First-principles data

compound, symmetry, system, theory, result
Bi2Zn2Sr, I4/mmm, -, SG4, N(E) within ~0.4 eV of E_F 0.327 states/eV per atom
GaTi2Sc2Ge, P4mm, superlattice with 1/1 periodicity, rSCAN, cell volume per atom 18.8 Å^3/atom
TiCo2AsP, P3m1, 3 + 3 superlattice, SevenNet-l3i5 (machine-learned potential), cell volume per atom 14.0 Å^3/atom
AlPdMg2, P6_3/mmc, -, hybrid DFT (HSE06), calculated band gap E_g 0.00 eV
AuW3, Pm-3n, -, DFT-PBEsol, cell volume per atom 15.8 Å^3/atom
AuAg, Pmma, superlattice with 1/1 periodicity, EAM (force field), cell volume per atom 16.9 Å^3/atom
GaScGeTe, P2_1/m, superlattice with 2/2 periodicity, DFT (r2SCAN), cell volume per atom 24.9 Å^3/atom
α-PbO2-type SnO2, Pbcn, -, DFT-PBEsol, median photon energy hν for optical transitions 8.173 eV